DFT results

We ran r²SCAN+rVV10 with HSE06 band edges on Ge on the Al site in Sr2AlGeP [No. 11] and found that its transition level above valence band (+1/0) is 0.47 eV and its transition level below conduction band (+1/0) is 0.21 eV. We ran DD-RSH-CAM on interstitial H in Cu6As4S9 [P1] and found that its transition level above valence band (+1/-1) is 0.52 eV and its transition level below conduction band (+1/-1) is 0.76 eV.